{"formula": "CoCp2 adsorbed on bare bixbyite In2O3(111)", "case": "coverage 0.56 × 10¹⁴ cm⁻², molecular state", "xc": "r2SCAN+rVV10", "remark": "a self-trapped state could be lower; the gap nearly closes, so it's sensitive to the cell and method", "q_ads (Bader, net) [e]": 0.86, "vacuum level shift ΔE_vac due to adsorption [eV]": -2.40, "absolute Hirshfeld spin moment of the adsorbate [μ_B]": 0.00}
{"formula": "amorphous InGaZnO4 (cooled at 3 K/ps)", "case": "Ga atom (bonded to 4 O at 1.80 to 1.88 Å), defect-free, quenched sample 6", "xc": "r2SCAN with semicore states", "remark": "such values missed their lab check; a learned potential made the glass", "nuclear quadrupole coupling constant C_Q of ⁷¹Ga [MHz]": 19.5}
{"formula": "amorphous indium gallium zinc oxide with an atomic ratio of In:Ga:Zn = 1:3:6", "case": "O atom (bonded to 1 Ga and 2 Zn at 1.83 to 1.97 Å) (the lower in coupling of 2 such), no defects, quench #8", "xc": "r2SCAN with semicore states", "remark": "such values missed their lab check; a learned potential made the glass", "¹⁷O quadrupole coupling constant (C_Q) [MHz]": 4.18}
{"formula": "(2×1)-reconstructed Si(100) surface with each dimer capped by one NH2 and one H and all NH2 on the same side of the row", "case": "band of the scissor of NH2 bonded to Si (3 modes per cell) at the reacting site before the step N-H* + SiMe3(NMe2) → N-SiMe3* + HNMe2, computational cell 1.2 nm² in area", "xc": "rev-vdW-DF2", "remark": "not checked against measurements", "IIR per cell (E ⊥ surface) [km/mol]": 25}
{"formula": "tetragonal PbTiO3", "sg": "P4mm", "case": "C on O's site, on the 2c site with 2 Ti neighbours at a mean 1.97 Å", "xc": "DFT-r2SCAN", "Bader charge of the C atom in charge state +6 [e]": 2.33}
{"formula": "cleavage of the Si–H bond in the silicon cluster model SiH(SiH3)2–H by HF in aqueous solution", "case": "no extra explicit waters, [etchant] = 1 mol/L, direct path with no adduct formed", "xc": "r2SCAN-D4/SMD//B3LYP-D4", "remark": "this method missed its lab check; the change with temperature is unreliable", "log10 of the Eyring rate constant per bond (s⁻¹) at 80 °C and 1 M etchant": -11.3}
{"formula": "gallium nitride", "case": "boron-beryllium pair (B_{Ga}–Be_{i}), charge 0, C1 but nearly Cs symmetry, local vibrational mode: the highest of 13, mainly a stretch of N-B", "xc": "PBEsol at r2SCAN's lattice", "wave number within the harmonic approximation [cm-1]": 1172}
{"formula": "an O vacancy with added S near the interface of Al2O3 on GaN(0001)", "case": "0.8 Å into the amorphous Al2O3 from interface 1, the Ga face, (0001), of GaN against Al2O3", "xc": "DFT-HSE06", "remark": "one site in one model", "integrated spin density in charge state 0 [μ_B]": 0.00, "S–Ga bond length, the shortest bond of the S atom, in charge state 0 [Å]": 2.173, "q_IAO(S), charge state 0 [e]": -0.33}
{"formula": "the reaction HfH(Cp)* → HfH* + (Cp)* on Hf/N-terminated HfN(100)", "xc": "r2SCAN+rVV10//rev-vdW-DF2", "remark": "this method puts whole depositions too far uphill", "ΔE of reaction with adsorbates at infinite separation [eV]": 1.23}
{"formula": "gas-phase protolysis MoH2Cp2 + CH3CH(CH3)OH → MoH(CH3CH(CH3)O)Cp2 + H2", "xc": "transition-state theory with Eckart tunneling on ωB97M-V//ωB97X-D3(BJ)", "remark": "this method missed its lab check on rates", "log₁₀ of the second-order rate constant (cm³ molecule⁻¹ s⁻¹) in the infinite-pressure limit at 100 °C": -47.0, "log₁₀ of the second-order rate constant (cm³ molecule⁻¹ s⁻¹) in the infinite-pressure limit at 200 °C": -40.3, "log₁₀ of the second-order rate constant (cm³ molecule⁻¹ s⁻¹) in the infinite-pressure limit at 300 °C": -35.9, "log₁₀ of the second-order rate constant (cm³ molecule⁻¹ s⁻¹) in the infinite-pressure limit at 400 °C": -32.8}
{"formula": "clean Ti(0001) surface", "case": "C atom (in C2H5O; bonded to 3 H and C) of reacted EtOH (split into C2H5O (on Ti) and H (on Ti)), adsorbate coverage of 0.84 per nm²", "xc": "r2SCAN on r2SCAN+rVV10 geometries", "remark": "other products may be lower", "ground-state partial charge on C from Bader analysis [e]": -0.03, "Bader charge of C with the core hole (hole charge included) [e]": -1.16, "number of electrons gained by the adsorbate on core-hole formation from Bader analysis, which overestimates the charge transfer": 0.35}
{"formula": "reaction Ru(acac)2(CO)2* → Ru(acac)(CO)2* + acac* on Al-terminated RuAl(100) precovered with 4.3 C2H5 per nm²", "case": "1.61 nm² cell, acac: acetylacetonate", "xc": "harmonic transition-state theory on r2SCAN+rVV10//rev-vdW-DF2", "remark": "the same calculation in rev-vdW-DF2 missed its lab check on clean surfaces' barriers; any barrier to entering the layer is left out; only an estimate, as no saddle converged; may be too fast, as any rise to the separated fragments isn't counted", "log10 of the reactive sticking probability at 300 °C, assuming no blocking by the layer": 0.0}